DFT results

Sr3Fe2SnO9 (space group P-3m1) by r²SCAN+U → ε′(633 nm) 1.2, optical dielectric constant (imaginary part, 633 nm) 3.3
Ta7Cr (space group R-3m) by r2SCAN → D(E<sub>F</sub>) with spin-orbit interaction 1.04 per eV per atom, spin-orbit-corrected cohesive energy E<sub>coh</sub> 6.95 eV/atom
YAuAl<sub>4</sub>Si<sub>2</sub> (space group R-3m) by r2SCAN → main component V<sub>zz</sub> of the EFG tensor at Y 0.61 ×10²¹ V/m², asymmetry parameter of the electric field gradient at Y 0.00, main component V<sub>zz</sub> of the EFG tensor at Si -1.25 ×10²¹ V/m², asymmetry parameter of the electric field gradient at Si 0.00
NbMnNiIr (space group Pmmm) by r2SCAN → lightness in the CIE L*a*b* color space 83, redness (a*) 0.00, b* 0.00, CIELAB chroma C* 0.00